DFT results

Calculations on orthorhombic Sr₃Al₄ [Cmcm] with DFT-r2SCAN yield a bandwidth of hyperbolic dispersion of 0.00 eV and a mean ε2 over 800–2500 nm (interband only, no Drude term) of 32.

Calculations on monoclinic IrWTe₄ [Cm] with r²SCAN+rVV10 yield a bulk modulus of 39 GPa.

With DFT-r2SCAN, we obtain for tetragonal Ti₂FeCo [P4/mmm] a Ti 3d projected DOS at the Fermi level (states/eV per Ti atom) of 0.40, a Fe 3d projected DOS at the Fermi level (states/eV per Fe atom) of 0.33 and a Co 3d projected DOS at the Fermi level (states/eV per Co atom) of 0.17.

Calculations on tetragonal YZrBi [I4/mmm] with r²SCAN+rVV10 yield a bandgap calculated with spin–orbit coupling (SOC) of 0.00 eV.

Calculations on La2ScMg [P4/mmm] with DFT-r2SCAN yield a λ_dip (reflectance) of 480 nm and a R at the reflectance dip of 53 %.

Calculations on rhombohedral Ba₄Mn₃TiO₁₂ [R3̄m] with r²SCAN+U shifted to the HSE06 gap yield an optical absorption edge at 1 μm⁻¹ (direct transitions only) of 3.71 eV, a calculated absorption onset relative to the band gap of 0.11 eV, an optical absorption edge at 10 μm⁻¹ (direct transitions only) of 3.86 eV, a direct absorption coefficient at 589 nm of 0.00 per μm and a maximum theoretical PV efficiency for a 0.5-micrometer-thick absorber (direct absorption only) of 0.5 %.

Calculations on tetragonal LiCdZnF₆ [P4₂nm] with DFT-r2SCAN yield an enthalpy of formation of -2.36 eV/atom.

Calculations on tetragonal SrAu₄Al₂ [I4/mmm] with DFT-r2SCAN yield a ρλ along the worst axis of 19.3 ×10⁻¹⁶ Ω m².

With DFT-r2SCAN, we obtain for Y2Ir3AlSi4 [P-4m2] a bulk modulus of 166 GPa.

Calculations on monoclinic Sr₆Si₂O [P2₁/c] with DFT-r2SCAN yield an electron population outside the atomic regions per formula unit of 0.86.

Calculations on tetragonal Sr₆Cu₃N₅ [P4₂mc] with DFT-r2SCAN yield a dE_g/dP of 12.3 meV/GPa, a calculated dE_g/d ln V of -0.82 eV, a calculated direct-gap volume deformation potential a_V of -0.99 eV and a B of 66.9 GPa.

Calculations on Ni2Rh [Immm] with DFT-r2SCAN yield a bare Drude plasma energy of 6.11 eV, a lowest principal unscreened plasma frequency of 5.54 eV, a localised surface plasmon Q factor (−ε_1/ε_2) for 633 nm light of 0.57, a percentage of solar radiation absorbed by an opaque slab of 26 %, a visible transmittance T_vis at a film thickness of 10 nm of 15 % and a bandwidth of hyperbolic dispersion of 0.00 eV.

With DFT-r2SCAN, we obtain for monoclinic Pd₅Se₂ [C2/c] an Im ε_inter at ħω = 0.5 eV of 90, an Im ε_inter at ħω = 0.75 eV of 56, an Im ε_inter at ħω = 1 eV of 40, an Im ε_inter at ħω = 1.25 eV of 31, an Im ε_inter at ħω = 1.5 eV of 22 and an Im ε_inter at ħω = 2 eV of 14.

Calculations on vacancy-ordered double perovskite Cs₂WCl₆ with r²SCAN+U+rVV10 yield a magnitude of m_s(W) with SOC of 1.24 μB.

Calculations on tetragonal Zr₅H₈ [I4/m] with DFT-r2SCAN yield a N(E_F) of 0.24 per eV per atom.

Calculations on trigonal NaCe₂Br₆ [P3̄1m] with DFT-HSE06 yield a maximum absolute local magnetic moment on Ce (atomic-sphere integration) of 1.25 μB.

Calculations on monoclinic (SCl₃)(ICl₄) [P2₁/c] with r²SCAN+rVV10 yield a V/N of 27.4 Å^3/atom.

Calculations on the 193Ir Mössbauer spectrum of LiAg3Ir2O6 [C2/m] with DFT-r2SCAN yield an Ir isomer shift relative to Ir metal of -1.00 mm/s.

With DFT-r2SCAN, we obtain for orthorhombic LaCuMg₂Se₄ [Cmcm] a rigidity modulus of 28.6 GPa, a Young's modulus of 75.2 GPa, a Poisson's ratio σ of 0.31, a D_calc of 5.32 g/cm3, a B of 66.6 GPa and an elastic anisotropy index Aᵁ of 0.39.

Calculations on orthorhombic Nb₂Mn₃Pd [Ama2] with DFT-r2SCAN yield an average Bader charge of Nb of 0.71 e, an average Bader charge of Mn of -0.03 e and an average Bader charge of Pd of -1.33 e.

With DFT-r2SCAN, we obtain for tetragonal Cr₃Mn [P4/mmm] a principal component of the electric field gradient at the manganese site of -0.09 ×10²¹ V/m², a manganese electric field gradient (EFG) asymmetry parameter of 0.00, a magnitude of the Mn quadrupole coupling constant of 0.755 MHz and a highest ν_NQR(Mn) of 0.227 MHz.

With DFT-r2SCAN, we obtain for monoclinic Y₂NiSi [P2₁/m] a C46 of 1.7 GPa.

Calculations on rhombohedral Sc₄Pd₂PtAg [R3̄m] with DFT-r2SCAN yield an ω_p of 4.72 eV, a root-mean-square Fermi velocity of 5.24 ×10⁵ m/s, a bulk resistivity × electron mean free path of 12.4 ×10⁻¹⁶ Ω m², a minimum unscreened plasma frequency of 4.70 eV, an ω_p,max of 4.75 eV and a product of resistivity and electron mean free path along the most favourable axis of 12.4 ×10⁻¹⁶ Ω m².

Calculations on tetragonal BaIn₂Sn₂ [I4/mmm] with DFT-r2SCAN yield a V/N of 31.4 Å^3/atom.